1. cubic cobalt diselenide (001) [Fd-3m], slab thickness = 4.8 Å: v2-sregTM work function 5.03 eV